DFT results

| compound | symmetry | system | theory | remark | result |
|---|---|---|---|---|---|
| GaN | - | complex formed by beryllium on the gallium site and scandium on the gallium site, charge 0, Cs symmetry, local vibrational mode: the 4th highest of 5, in a phonon gap | r²SCAN | - | mode kinetic energy fraction on the defect Be 0.37; fractional contribution to the kinetic energy of the mode from one nitrogen atom located 1.70 Å from the defect beryllium 0.16; fractional contribution to the kinetic energy of the mode from one nitrogen atom located 1.67 Å from the defect beryllium 0.11; fractional contribution to the kinetic energy of the mode from one nitrogen atom located 1.71 Å from the defect beryllium 0.09; fraction of the mode's kinetic energy on a nearby Sc atom 0.07; fraction of the mode's kinetic energy on a nearby N atom 0.04 |
| β-Ga2O3 | #12 | complex formed by sulfur on the oxygen site and zinc on the gallium site, charge +3, at a 6-fold site of Ga and a 4-fold site of O, C1 but nearly Cs symmetry, local vibrational mode: the 2nd highest of 2, an asymmetric O-S-O stretch | r²SCAN | - | mode kinetic energy fraction on O at 1.58 Å from the defect S atom (higher value of 2 such neighbors) 0.39; mode kinetic energy fraction on the defect S 0.33; fraction of the mode's kinetic energy on an O atom 1.58 Å from the defect's S (smaller fraction of 2 such atoms) 0.20 |
| cubic Y2O3 | #206 | complex formed by germanium on the yttrium site and silicon on the yttrium site, charge 0, C1 symmetry, local vibrational mode: the 3rd highest of 4, mainly a stretch of O-Si | r²SCAN | - | fractional contribution to the kinetic energy of the mode from one oxygen atom located 1.69 Å from the defect silicon 0.56; mode kinetic energy fraction on the defect Si 0.34; angle between ⟨111⟩ and the displacement of the defect Si atom 13 degrees |
| InP | - | complex formed by magnesium on the indium site and hydrogen at an interstitial site, charge 0, C3v symmetry, local vibrational mode: the highest of 8, mainly a stretch of P-H | r²SCAN | the cell may be too small | mode kinetic energy fraction on the defect H 0.97; fraction of the mode's kinetic energy on a P atom 1.41 Å from the defect's H atom 0.03; angle between ⟨111⟩ and the displacement of the defect H atom 1 degrees |
| bixbyite In2O3 | #206 | complex formed by aluminum on the indium site and silicon on the indium site, charge +1, C1 symmetry, local vibrational mode: the 3rd highest of 8 found about its light atoms, mainly a stretch of O-Si | r²SCAN | the structure may be metastable in r2SCAN; the defect has a further local mode, which wasn't calculated | fractional contribution to the kinetic energy of the mode from one oxygen atom located 1.70 Å from the defect silicon 0.60; mode kinetic energy fraction on the defect Si 0.29; angle between ⟨111⟩ and the displacement of the defect Si atom 17 degrees |
| zinc-blende GaAs | F-43m | B on Ga's site next to a vacancy of As, charge +1, Cs symmetry, local vibrational mode: the 3rd highest of 3 | r²SCAN | - | mode kinetic energy fraction on the defect B 0.92; mode kinetic energy fraction on As at 2.06 Å from the defect B atom (higher value of 2 such neighbors) 0.02; fraction of the mode's kinetic energy on an As atom 2.06 Å from the defect's B (smaller fraction of 2 such atoms) 0.02; angle between ⟨111⟩ and the displacement of the defect B atom 0 degrees |
| 4H-SiC | P63mc | Ga on Si's site next to Mg on Si's site, 4H polytype, charge 0, Cs symmetry, local vibrational mode: the 3rd highest of 3, mostly of atoms other than the defect's Mg, in a phonon gap | r²SCAN | - | fraction of the mode's kinetic energy on a C atom 2.15 Å from the defect's Mg atom 0.29; fraction of the mode's kinetic energy on a C atom 2.12 Å from the defect's Mg atom 0.19; mode kinetic energy fraction on the defect Mg 0.03; fraction of the mode's kinetic energy on a C atom 2.08 Å from the defect's Mg atom 0.03 |
| zinc-blende CdTe | F-43m | F on Te's site, charge -1, C2v symmetry, local vibrational mode: the highest of 2, an asymmetric Cd-F-Cd stretch | r²SCAN | - | mode kinetic energy fraction on the defect F 0.93; higher of the kinetic energy distribution (KED) fractions for the 2 cadmium atoms 2.21 Å from the defect's fluorine 0.03; lower of the kinetic energy distribution (KED) fractions for the 2 cadmium atoms 2.21 Å from the defect's fluorine 0.03; angle between ⟨110⟩ and the displacement of the defect F atom 0 degrees |
| AlN | - | complex formed by interstitial nitrogen and interstitial nitrogen, charge +2, Cs symmetry, local vibrational mode: the 2nd highest of 4, shared by the defect's N and N | r²SCAN | - | kinetic energy distribution (KED) fraction for one of the two N atoms in the defect 0.56; mode kinetic energy fraction on the second of the defect's two N atoms 0.23; normalised kinetic energy distribution (KED) weight in the mode for a neighbouring N atom 1.34 Å away from the defect's N 0.17; normalised kinetic energy distribution (KED) weight in the mode for a neighbouring N atom 1.37 Å away from the defect's N 0.03; angle between the c axis and the displacement of one of the two N atoms in the defect 89 degrees |
| hexagonal La2O3 | #164 | complex formed by nitrogen on the oxygen site and silicon on the lanthanum site, charge +3, at a 4-fold site of O, C1 symmetry, local vibrational mode: the 4th highest of 5 | r²SCAN | - | mode kinetic energy fraction on O at 1.63 Å from the defect Si atom (higher value of 2 such neighbors) 0.38; fraction of the mode's kinetic energy on an O atom 1.63 Å from the defect's Si (smaller fraction of 2 such atoms) 0.35; mode kinetic energy fraction on the defect Si 0.20; fractional contribution to the kinetic energy of the mode from one oxygen atom located 1.65 Å from the defect silicon 0.04; tilt of the defect Si atom's oscillation direction away from the c-axis 90 degrees |
| AlAs | - | carbon on the arsenic site, charge -1, Td symmetry, local vibrational mode: the highest of 4, 3-fold degenerate | r²SCAN | - | mode kinetic energy fraction on the defect C 0.83; highest single-atom kinetic energy fraction of the mode among 4 Al neighbors at 2.03 Å from the defect C atom 0.04; fraction of the mode's kinetic energy on an Al atom 2.03 Å from the defect's C (2nd largest fraction among 4 such atoms) 0.04; proportion of the vibrational mode's kinetic energy carried by an Al neighbour 2.03 Å away from the C of the defect (3rd greatest share of 4 such neighbours) 0.04; proportion of the mode's vibrational kinetic energy localized on one Al neighbor 2.03 Å from the C of the defect (4th highest of 4 such neighbors) 0.04 |
| ZnO | - | complex formed by aluminum on the zinc site and magnesium on the zinc site, charge +1, Cs symmetry, local vibrational mode: the 5th highest of 9, in a phonon gap | r²SCAN | - | fractional contribution to the kinetic energy of the mode from one oxygen atom located 1.96 Å from the defect magnesium 0.03; tilt of the defect Mg atom's oscillation direction away from the c-axis 47 degrees |
| monoclinic ZrO2 | - | complex formed by lanthanum on the zirconium site and nitrogen on the oxygen site, charge 0, at a 4-fold site of O, C1 symmetry, local vibrational mode: the only one, mainly a stretch of O-N | r²SCAN | may lie within the host's longitudinal optical band | mode kinetic energy fraction on the defect N 0.52; fractional contribution to the kinetic energy of the mode from one oxygen atom located 1.51 Å from the defect nitrogen 0.43 |
| CuAu-I ordered InGaAs2 | #115 | silicon on the indium site, In and Ga in alternate (001) planes (the real alloy is mostly random), charge +1, D2d symmetry, local vibrational mode: the highest of 2 | r²SCAN | - | mode kinetic energy fraction on the defect Si 0.83; highest single-atom kinetic energy fraction of the mode among 4 As neighbors at 2.42 Å from the defect Si atom 0.04; fraction of the mode's kinetic energy on an As atom 2.42 Å from the defect's Si (2nd largest fraction among 4 such atoms) 0.04; proportion of the vibrational mode's kinetic energy carried by an As neighbour 2.42 Å away from the Si of the defect (3rd greatest share of 4 such neighbours) 0.04; proportion of the mode's vibrational kinetic energy localized on one As neighbor 2.42 Å from the Si of the defect (4th highest of 4 such neighbors) 0.04; tilt of the defect Si atom's oscillation direction away from the c-axis 1 degrees |
| cassiterite (SnO2) | - | complex formed by indium on the tin site and nitrogen on the oxygen site, charge +3, C1 symmetry, local vibrational mode: the highest of 2 found about its light atoms | r²SCAN | - | mode kinetic energy fraction on the defect N 0.54; fractional contribution to the kinetic energy of the mode from one oxygen atom located 1.35 Å from the defect nitrogen 0.34; fractional contribution to the kinetic energy of the mode from one oxygen atom located 1.38 Å from the defect nitrogen 0.12; tilt of the defect N atom's oscillation direction away from the c-axis 53 degrees |
| hexagonal BN | - | complex formed by oxygen on the nitrogen site and hydrogen at an interstitial site, at the measured lattice, charge 0, Cs symmetry, local vibrational mode: the only one, mainly a stretch of B-H | r²SCAN | - | mode kinetic energy fraction on the defect H 0.93; fraction of the mode's kinetic energy on a B atom 1.19 Å from the defect's H atom 0.07; tilt of the defect H atom's oscillation direction away from the c-axis 17 degrees |
| cubic BAs | F-43m | vacancy of B next to interstitial H, charge -2, nearly C3v symmetry, local vibrational mode: the only one, mainly a stretch of As-H | r²SCAN | the structure may be metastable in r2SCAN; may depend on the cell's size and k-points | mode kinetic energy fraction on the defect H 0.99; angle between ⟨111⟩ and the displacement of the defect H atom 0 degrees |
| α-quartz GeO2 | P3121 | Si on Ge's site, charge 0, C2 symmetry, local vibrational mode: the 2nd highest of 10 | r²SCAN | may lie within the host's longitudinal optical band | mode kinetic energy fraction on O at 1.63 Å from the defect Si atom (higher value of 2 such neighbors) 0.32; fractional contribution to the kinetic energy of the mode from one oxygen atom located 1.62 Å from the defect silicon 0.23; mode kinetic energy fraction on the defect Si 0.21; fraction of the mode's kinetic energy on an O atom 1.63 Å from the defect's Si (smaller fraction of 2 such atoms) 0.03; tilt of the defect Si atom's oscillation direction away from the c-axis 69 degrees |
| zinc-blende GaP | F-43m | O on P's site next to Si on Ga's site, charge 0, Cs symmetry, local vibrational mode: the 3rd highest of 6 | r²SCAN | - | mode kinetic energy fraction on the defect Si 0.40; higher of the kinetic energy distribution (KED) fractions for the 2 phosphorus atoms 2.27 Å from the defect's silicon 0.22; lower of the kinetic energy distribution (KED) fractions for the 2 phosphorus atoms 2.27 Å from the defect's silicon 0.22; mode kinetic energy fraction on the defect O 0.07; fraction of the mode's kinetic energy on a P atom 2.38 Å from the defect's Si atom 0.03; angle between ⟨100⟩ and the displacement of the defect Si atom 7 degrees |
| zinc-blende ZnS | F-43m | Cl on S's site next to interstitial H, charge 0, C2v symmetry, local vibrational mode: the 4th highest of 4, in a phonon gap | r²SCAN | - | mode kinetic energy fraction on the defect Cl 0.63; higher of the kinetic energy distribution (KED) fractions for the 2 zinc atoms 2.36 Å from the defect's chlorine 0.09; lower of the kinetic energy distribution (KED) fractions for the 2 zinc atoms 2.36 Å from the defect's chlorine 0.09; angle between ⟨110⟩ and the displacement of the defect Cl atom 0 degrees |
| α-SnO | - | complex formed by a missing tin atom and hydrogen at an interstitial site, charge -1, C1 but nearly Cs symmetry, local vibrational mode: the 2nd highest of 3, a bend or wag of H across its bond to O | r²SCAN | - | mode kinetic energy fraction on the defect H 0.90; fractional contribution to the kinetic energy of the mode from one oxygen atom located 0.97 Å from the defect hydrogen 0.09; tilt of the defect H atom's oscillation direction away from the c-axis 26 degrees |
| HfSiO4 | I41/amd | B on Si's site next to La on Hf's site, charge -1, Cs symmetry, local vibrational mode: the 2nd highest of 2, mostly of atoms other than the defect's B, in a phonon gap | r²SCAN | may lie within the host's longitudinal optical band | fractional contribution to the kinetic energy of the mode from one oxygen atom located 1.48 Å from the defect boron 0.20; mode kinetic energy fraction on O at 1.46 Å from the defect B atom (higher value of 2 such neighbors) 0.14; fraction of the mode's kinetic energy on an O atom 1.46 Å from the defect's B (smaller fraction of 2 such atoms) 0.14; fractional contribution to the kinetic energy of the mode from one oxygen atom located 1.49 Å from the defect boron 0.13; mode kinetic energy fraction on the defect B 0.09 |
| HfZrO4 | Pc | W on Hf's site next to interstitial H, polar orthorhombic phase, Hf and Zr in alternate (001) planes, charge +1, C1 symmetry, local vibrational mode: the 3rd highest of 3, a bend or wag of H across its bond to O | r²SCAN | may lie within the host's longitudinal optical band | mode kinetic energy fraction on the defect H 0.82; fractional contribution to the kinetic energy of the mode from one oxygen atom located 0.97 Å from the defect hydrogen 0.06 |
| ferroelectric orthorhombic HfO2 | - | carbon on the oxygen site, charge +3, at a 4-fold site of O, C1 symmetry, local vibrational mode: the 2nd highest of 2, an asymmetric O-C-O stretch | r²SCAN | - | mode kinetic energy fraction on the defect C 0.66; mode kinetic energy fraction on O at 1.40 Å from the defect C atom (higher value of 2 such neighbors) 0.22; fraction of the mode's kinetic energy on an O atom 1.40 Å from the defect's C (smaller fraction of 2 such atoms) 0.10 |